First-principles data

gas-phase reaction Hf(OSiMe3)4 → Hf(OSiMe3)3 + OSiMe3 by a collision-limit estimate on ωB97M-V//PBE0-D3(BJ) (remark: not checked against measurements) => log₁₀ of the upper-bound high-pressure-limit rate coefficient in s⁻¹ at 200 °C -43.3, log₁₀ of the upper-bound high-pressure-limit rate coefficient in s⁻¹ at 300 °C -32.0, log₁₀ of the upper-bound high-pressure-limit rate coefficient in s⁻¹ at 400 °C -24.1
gas-phase reaction LaI2 → LaI + I by a collision-limit estimate on PBE0-D3(BJ) (remark: not checked against measurements; a ground state's spin is unsure) => log₁₀ of the upper-bound high-pressure-limit rate coefficient in s⁻¹ at 200 °C -25.7, log₁₀ of the upper-bound high-pressure-limit rate coefficient in s⁻¹ at 300 °C -18.6, log₁₀ of the upper-bound high-pressure-limit rate coefficient in s⁻¹ at 400 °C -13.6
gas-phase reaction ScCl2(OiPr) → ScCl2 + OiPr by a collision-limit estimate on CCSD(T)//PBE0-D3(BJ) (remark: not checked against measurements) => log₁₀ of the upper-bound high-pressure-limit rate coefficient in s⁻¹ at 200 °C -38.4, log₁₀ of the upper-bound high-pressure-limit rate coefficient in s⁻¹ at 300 °C -28.4, log₁₀ of the upper-bound high-pressure-limit rate coefficient in s⁻¹ at 400 °C -21.5
the gas-phase reaction RuCpMe(CO)2 → RuCp(CO)2 + Me by a collision-limit estimate on ωB97M(2)//PBE0-D3(BJ) (remark: not checked against measurements) => log₁₀ of the upper-bound high-pressure-limit rate coefficient in s⁻¹ at 200 °C -8.5, log₁₀ of the upper-bound high-pressure-limit rate coefficient in s⁻¹ at 300 °C -3.8, log₁₀ of the upper-bound high-pressure-limit rate coefficient in s⁻¹ at 400 °C -0.4
the gas-phase reaction SeClBr → SeCl + Br by a collision-limit estimate on r²SCAN-D4//PBE0-D3(BJ) (remark: not checked against measurements) => log₁₀ of the upper-bound high-pressure-limit rate coefficient in s⁻¹ at 200 °C -7.2, log₁₀ of the upper-bound high-pressure-limit rate coefficient in s⁻¹ at 300 °C -3.3, log₁₀ of the upper-bound high-pressure-limit rate coefficient in s⁻¹ at 400 °C -0.5
gas-phase reaction Si(NMe2)3(SMe) → Si(NMe2)3 + SMe by a collision-limit estimate on CCSD(T)//PBE0-D3(BJ) (remark: not checked against measurements) => log₁₀ of the upper-bound high-pressure-limit rate coefficient in s⁻¹ at 200 °C -22.0, log₁₀ of the upper-bound high-pressure-limit rate coefficient in s⁻¹ at 300 °C -14.8, log₁₀ of the upper-bound high-pressure-limit rate coefficient in s⁻¹ at 400 °C -9.7
the gas-phase reaction PbMe2 → PbMe + Me by a collision-limit estimate on PBE0-D3(BJ) (remark: not checked against measurements; spin-orbit coupling is treated only roughly) => log₁₀ of the upper-bound high-pressure-limit rate coefficient in s⁻¹ at 200 °C -2.3, log₁₀ of the upper-bound high-pressure-limit rate coefficient in s⁻¹ at 300 °C 1.1, log₁₀ of the upper-bound high-pressure-limit rate coefficient in s⁻¹ at 400 °C 3.5
gas-phase reaction Mo(NtBu)2F2 → Mo(NtBu)2F + F by a collision-limit estimate on r²SCAN-D4//PBE0-D3(BJ) (remark: not checked against measurements) => log₁₀ of the upper-bound high-pressure-limit rate coefficient in s⁻¹ at 200 °C -41.9, log₁₀ of the upper-bound high-pressure-limit rate coefficient in s⁻¹ at 300 °C -31.5, log₁₀ of the upper-bound high-pressure-limit rate coefficient in s⁻¹ at 400 °C -24.1
gas-phase reaction SiHF3 → SiF3 + H by a collision-limit estimate on r²SCAN-D4//PBE0-D3(BJ) (remark: not checked against measurements) => log₁₀ of the upper-bound high-pressure-limit rate coefficient in s⁻¹ at 200 °C -27.1, log₁₀ of the upper-bound high-pressure-limit rate coefficient in s⁻¹ at 300 °C -19.4, log₁₀ of the upper-bound high-pressure-limit rate coefficient in s⁻¹ at 400 °C -14.0
the gas-phase reaction SnH3(NEt2) → SnH2(NEt2) + H by a collision-limit estimate on CCSD(T)//PBE0-D3(BJ) (remark: not checked against measurements) => log₁₀ of the upper-bound high-pressure-limit rate coefficient in s⁻¹ at 200 °C -16.6, log₁₀ of the upper-bound high-pressure-limit rate coefficient in s⁻¹ at 300 °C -10.8, log₁₀ of the upper-bound high-pressure-limit rate coefficient in s⁻¹ at 400 °C -6.7
gas-phase reaction Nb(SiMe3)F4 → NbF4 + SiMe3 by a collision-limit estimate on ωB97M(2)//PBE0-D3(BJ) (remark: not checked against measurements) => log₁₀ of the upper-bound high-pressure-limit rate coefficient in s⁻¹ at 200 °C -3.3, log₁₀ of the upper-bound high-pressure-limit rate coefficient in s⁻¹ at 300 °C 0.6, log₁₀ of the upper-bound high-pressure-limit rate coefficient in s⁻¹ at 400 °C 3.3
gas-phase reaction Mg(CF3)Cl → MgCl + CF3 by a collision-limit estimate on PBE0-D3(BJ) (remark: not checked against measurements) => log₁₀ of the upper-bound high-pressure-limit rate coefficient in s⁻¹ at 200 °C -9.4, log₁₀ of the upper-bound high-pressure-limit rate coefficient in s⁻¹ at 300 °C -4.6, log₁₀ of the upper-bound high-pressure-limit rate coefficient in s⁻¹ at 400 °C -1.3
gas-phase reaction AsH2(hmds) → AsH2 + hmds, hmds: bis(trimethylsilyl)amido by a collision-limit estimate on PBE0-D3(BJ) (remark: not checked against measurements) => log₁₀ of the upper-bound high-pressure-limit rate coefficient in s⁻¹ at 200 °C -11.0, log₁₀ of the upper-bound high-pressure-limit rate coefficient in s⁻¹ at 300 °C -5.7, log₁₀ of the upper-bound high-pressure-limit rate coefficient in s⁻¹ at 400 °C -2.0
gas-phase reaction GaH2(iPr) → GaH2 + iPr by a collision-limit estimate on PBE0-D3(BJ) (remark: not checked against measurements) => log₁₀ of the upper-bound high-pressure-limit rate coefficient in s⁻¹ at 200 °C -10.3, log₁₀ of the upper-bound high-pressure-limit rate coefficient in s⁻¹ at 300 °C -5.3, log₁₀ of the upper-bound high-pressure-limit rate coefficient in s⁻¹ at 400 °C -1.8
gas-phase reaction In(NHtBu)3 → In(NHtBu)2 + NHtBu by a collision-limit estimate on ωB97M(2)//PBE0-D3(BJ) (remark: not checked against measurements) => log₁₀ of the upper-bound high-pressure-limit rate coefficient in s⁻¹ at 200 °C -10.8, log₁₀ of the upper-bound high-pressure-limit rate coefficient in s⁻¹ at 300 °C -5.3, log₁₀ of the upper-bound high-pressure-limit rate coefficient in s⁻¹ at 400 °C -1.5
gas-phase reaction V(O)Me3 → V(O)Me2 + Me by a collision-limit estimate on CCSD(T)//PBE0-D3(BJ) (remark: not checked against measurements) => log₁₀ of the upper-bound high-pressure-limit rate coefficient in s⁻¹ at 200 °C -8.9, log₁₀ of the upper-bound high-pressure-limit rate coefficient in s⁻¹ at 300 °C -4.1, log₁₀ of the upper-bound high-pressure-limit rate coefficient in s⁻¹ at 400 °C -0.8
gas-phase reaction PbI4 → PbI3 + I by a collision-limit estimate on ωB97M(2)//PBE0-D3(BJ) (remark: not checked against measurements) => log₁₀ of the upper-bound high-pressure-limit rate coefficient in s⁻¹ at 200 °C 0.4, log₁₀ of the upper-bound high-pressure-limit rate coefficient in s⁻¹ at 300 °C 3.5, log₁₀ of the upper-bound high-pressure-limit rate coefficient in s⁻¹ at 400 °C 5.6
gas-phase reaction Zr(MeCp)2Me(OMe) → Zr(MeCp)2Me + OMe by a collision-limit estimate on PBE0-D3(BJ) (remark: not checked against measurements) => log₁₀ of the upper-bound high-pressure-limit rate coefficient in s⁻¹ at 200 °C -24.9, log₁₀ of the upper-bound high-pressure-limit rate coefficient in s⁻¹ at 300 °C -17.2, log₁₀ of the upper-bound high-pressure-limit rate coefficient in s⁻¹ at 400 °C -11.7
gas-phase reaction LaCp3(SMe2) → LaCp3 + Me2S by a collision-limit estimate on ωB97M(2)//PBE0-D3(BJ) (remark: not checked against measurements) => log₁₀ of the upper-bound high-pressure-limit rate coefficient in s⁻¹ at 200 °C 10.2, log₁₀ of the upper-bound high-pressure-limit rate coefficient in s⁻¹ at 300 °C 11.6, log₁₀ of the upper-bound high-pressure-limit rate coefficient in s⁻¹ at 400 °C 12.5
gas-phase reaction [Cd(OiPr)2]2 → 2 Cd(OiPr)2 by a collision-limit estimate on PBE0-D3(BJ) (remark: not checked against measurements) => log₁₀ of the upper-bound high-pressure-limit rate coefficient in s⁻¹ at 200 °C 3.2, log₁₀ of the upper-bound high-pressure-limit rate coefficient in s⁻¹ at 300 °C 6.1, log₁₀ of the upper-bound high-pressure-limit rate coefficient in s⁻¹ at 400 °C 8.2
gas-phase reaction WCl5(OH2) → WCl5 + H2O by a collision-limit estimate on ωB97M-V//PBE0-D3(BJ) (remark: not checked against measurements; spin-orbit coupling is treated only roughly) => log₁₀ of the upper-bound high-pressure-limit rate coefficient in s⁻¹ at 200 °C 9.5, log₁₀ of the upper-bound high-pressure-limit rate coefficient in s⁻¹ at 300 °C 10.7, log₁₀ of the upper-bound high-pressure-limit rate coefficient in s⁻¹ at 400 °C 11.5
gas-phase reaction BBr3(thf) → BBr3 + THF, thf: tetrahydrofuran by a collision-limit estimate on CCSD(T)//PBE0-D3(BJ) (remark: not checked against measurements) => log₁₀ of the upper-bound high-pressure-limit rate coefficient in s⁻¹ at 200 °C 9.4, log₁₀ of the upper-bound high-pressure-limit rate coefficient in s⁻¹ at 300 °C 11.0, log₁₀ of the upper-bound high-pressure-limit rate coefficient in s⁻¹ at 400 °C 12.2
the gas-phase reaction [Ga(SiH3)3]2 → 2 Ga(SiH3)3 by a collision-limit estimate on CCSD(T)//PBE0-D3(BJ) (remark: not checked against measurements; at the collision or kT/h limit) => log₁₀ of the upper-bound high-pressure-limit rate coefficient in s⁻¹ at 400 °C 13.1
gas-phase reaction PMe2(NHtBu) → PMe2 + NHtBu by a collision-limit estimate on PBE0-D3(BJ) (remark: not checked against measurements) => log₁₀ of the upper-bound high-pressure-limit rate coefficient in s⁻¹ at 200 °C -13.6, log₁₀ of the upper-bound high-pressure-limit rate coefficient in s⁻¹ at 300 °C -7.7, log₁₀ of the upper-bound high-pressure-limit rate coefficient in s⁻¹ at 400 °C -3.6